Computed values

Formula  Case  Functional  Remark  Binding energy of F relative to an interstitial F 7.1 Å into the Si0.75Ge0.25, EF at the VBM of Si0.75Ge0.25 (positive = bound) [eV]  Binding energy of F (positive for bound) referenced to the F interstitial 7.1 Å deep in Si0.75Ge0.25, EF at midgap of Si0.75Ge0.25 [eV]  Eb (positive = bound) vs. F_i at 7.1 Å depth in Si0.75Ge0.25, EF = E_CBM of Si0.75Ge0.25 [eV]
Ge dangling bond (backed by three Si) with added F near the interface of SiO2 on relaxed Si0.75Ge0.25(001)  0.6 Å into the Si0.75Ge0.25 from interface 2  HSE06 hybrid DFT  one site in one model; the site was built around H, so may be tight; a lower structure may be missing; not checked against measurements  1.41  1.92  1.38